When Cd_Si in low quartz (SiO2) (charge +1, spin 3/2, about C1 symmetry, nucleus: Si with 4 O at 1.60 to 1.67 Å, 1.67 Å from the atom with the most spin) is calculated with PBEsol on HSE06 geometries (remark: a lower, rearranged state exists; the isotropic part lacks core polarization), the ²⁹Si Fermi contact term is 10.8 MHz and the anisotropic ²⁹Si hyperfine constant b (A∥ = a + 2b) is 0.48 MHz. We ran r²SCAN on r²SCAN+rVV10 geometries on a surface Si atom (bonded to 3 Si, and to Sb of the adsorbate; level with the adsorbate-free surface's top heavy atom) beside the adsorbed product of the step Si-H* + Sb(OEt)3 → Si-Sb(OEt)2* + EtOH on H/Si(100)-(2×1) (1 ML, one H per dimer atom) (coverage 0.85 per nm²) (remark: the product may have lower forms; less sure, as electrons probably drifted into a level that the hole pulls down) and found that its Bader charge on Si in the core-hole state, including the charge of the hole is -1.27 e. When the elementary step CH3CH2I* → CH3CHI* + H* on F-covered Ir(111) with 11.6 preadsorbed F atoms per nm² (1.03 nm² cell) is calculated with rev-vdW-DF2 (remark: this method missed its lab check on clean surfaces' barriers), the energy barrier for the surface reaction from the adsorbed initial state is 0.76 eV, the Ea,rev (from separately adsorbed products) is 0.87 eV and the ΔETS relative to the clean surface (gas-phase reference for both) is -1.25 eV. When the gas-phase silylation Ir(acac)(CO)2 + Si2Cl6 → Ir(SiCl3)(CO)2 + SiCl3OC(CH3)(CHC(CH3)(O)) (acac: acetylacetonate) is calculated with PBE0-D3(BJ)//ωB97X-D3(BJ) (remark: not checked against measurements; part of the path wasn't followed, so the barrier may be higher), the activation enthalpy at 298 K relative to the separated reactants on the singlet surface is 133.4 kJ mol⁻¹. When an In atom (bonded to 5 O and 1 H; to 6 O without the defect; 2.20 Å from the defect) at interstitial H (charge -1; as H on metal; nearest metals In at 2.1 Å, In at 2.2 Å, In at 2.4 Å, In at 2.5 Å and In at 3.2 Å) in In2O3 (amorphous) is calculated with r2SCAN meta-GGA (remark: not checked against measurements; a learned potential made the glass; usually not the lowest form at this charge; includes a lasting rearrangement of the glass; without the cell's charged background, about 0.2 eV higher per unit of positive charge; with the core hole its sign may differ), the initial-state contribution to the In 1s binding energy shift from the average over In atoms in the defect-free film is 0.15 eV and the initial-state ΔBE(In 1s) vs. the same atom without the defect is 0.13 eV. We ran DD-PBE0 on molecular O2 at an interstitial site in a-In-Zn-O (In:Zn atomic ratio 1:2) (at a site beside a void where it rests at charge 0 as a triplet O2 molecule, with O bonded to Zn at 2.25 Å, Zn at 2.41 Å, and O bonded to no metal) (remark: a learned potential made the glass; not checked against measurements, and a related check on crystals missed; one site in one model; includes a lasting rearrangement of the glass) and found that its (1-/2-) thermodynamic transition level below the conduction band edge is 0.79 eV. We ran r2SCAN meta-GGA on an unsupported 1.48-nm-thick nanosheet with (0001) faces, made of vanadium silicide (VSi2) (P6222, hexagonal) (7 atomic layers, 300 K, current along [11-20], by projection on atomic spheres) (remark: magnetic here, unlike the bulk, perhaps spuriously) and found that its layer-resolved ballistic conductance fraction (layer 1 from the top, mixed V–Si plane) is 13.5 %, its layer-resolved ballistic conductance fraction (layer 2 from the top, mixed V–Si plane) is 16.2 %, its layer-resolved ballistic conductance fraction (layer 3 from the top, mixed V–Si plane) is 16.7 %, its layer-resolved ballistic conductance fraction (layer 4 from the top, mixed V–Si plane) is 15.3 %, its layer-resolved ballistic conductance fraction (layer 5 from the top, mixed V–Si plane) is 16.4 % and its layer-resolved ballistic conductance fraction (layer 6 from the top, mixed V–Si plane) is 11.4 %. When monoclinic HfO2 (P21/c) alloyed with Y and P at 3.12% and 3.12% of the metal sites, respectively (stress-free, one quasi-random Hf30YPO64 cell) is calculated with DFT-LDA, the mean strain-clamped static permittivity, electronic plus ionic is 17.0, the smallest principal value of εr^S (static) is 14.5, the intermediate principal value of the clamped static dielectric tensor is 17.5 and the highest principal component of the static clamped-strain permittivity is 19.2. We ran r²SCAN molecular dynamics on a recoiling S atom in WS2 (2H polytype, bonded to 3 W, 150-atom cell at 0 K, at r2SCAN+rVV10's lattice, kicked along [0.8 -1 0.2 -0.14], 60° from pointing at a bonded neighbour, on a line that passes 1.4 Å from the S atom 2.8 Å ahead, one trajectory after a recoil of 14.3 eV) and found that its time of maximum E_pot is 105.3 fs, its distance between the recoiling atom and its original site at the time of maximum PE is 4.22 Å, its closest approach between any two sulfur atoms in the cell is 1.75 Å, its minimum S–W distance reached in the cell is 2.04 Å and its closest approach between any two tungsten atoms in the cell is 2.86 Å. We ran r²SCAN ΔSCF on r²SCAN+rVV10 geometries on a Ti atom (in Cl3Ti; bonded to 3 Cl, and to 4 Al of the surface) of the adsorbed product of the step TiCl4 → TiCl3* + Cl* on clean Al(111) (coverage 0.91 per nm²) (remark: its lab check passed, but had no case like this; its calibration, in a metal, may not carry over; the product may have lower forms; less sure for a transition metal in a compound) and found that its Ti 2p3/2 BE (vs. EF, one-point calibration to experiment) is 453.84 eV. We ran r2SCAN meta-GGA on a Zn atom (bonded to 4 O; 3.69 Å from the defect) at interstitial H (charge -1; as H on metal; nearest metals Zn at 1.7 Å, Ga at 1.7 Å, Zn at 2.5 Å, Zn at 2.9 Å and Zn at 3.1 Å) in amorphous In-Ga-Zn-O (In:Ga:Zn = 1:3:6) (remark: not checked against measurements; a learned potential made the glass; usually not the lowest form at this charge; without the cell's charged background, about 0.2 eV higher per unit of positive charge; with the core hole its sign may differ) and found that its initial-state contribution to the Zn 1s binding energy shift from the average over Zn atoms in the defect-free film is -0.14 eV and its initial-state ΔBE(Zn 1s) vs. the same atom without the defect is -0.10 eV. When CH3OH* → CH2OH* + H* on Cp-precovered Mo(321) (2.4 Cp/nm²) (1.67 nm² cell) is calculated with rev-vdW-DF2 (remark: not checked against measurements; the layer has a lower arrangement that the search missed), the reaction energy E_rxn, non-interacting separate adsorbates is -0.34 eV. We ran HSE06 hybrid DFT on Ir on Ge's site in cristobalite-like GeSe2 (I-42d) and found that its minimum Ir–Se interatomic distance in charge state -3 is 2.38 Å and its Δr(Ir) from the lattice site, q = -3 is 0.58 Å. When NH2 adsorbed on Ru(10-15) with a precoverage of 8.9 NH nm⁻² (1.35 nm² cell) is calculated with RPBE//rev-vdW-DF2 (remark: the same calculation in rev-vdW-DF2 missed its lab check on clean surfaces), the formation energy w.r.t. NH3(g) + H2(g) is -0.06 eV and the adsorption energy relative to that on the clean surface (positive = destabilized) is 0.77 eV. We ran HSE06 on r²SCAN geometries on a Ga atom (bonded to 4 O; 3.69 Å from the defect) at an O vacancy (charge 0; the missing O was bonded to 2 In and 2 Ga; nearest metals Ga at 1.8 Å, In at 1.9 Å, Ga at 2.4 Å, In at 2.6 Å and Ga at 3.4 Å) in a-InGaZnO4 at a low density of 5.53 g/cm³ (remark: such values missed their lab check; a learned potential made the glass) and found that its nuclear quadrupole coupling constant C_Q of ⁷¹Ga is 20.9 MHz. We ran HSE06 hybrid DFT on a substitutional nitrogen impurity (N_O) in an amorphous oxide of Ga and Zn in the atomic ratio 1:2 (mean over 5 sites with 1 Ga + 3 Zn around the replaced O) (remark: a learned potential made the glass; not checked against measurements, and a related check on crystals missed; a single hole may be bound too weakly) and found that its defect correlation energy U_eff is 0.12 eV.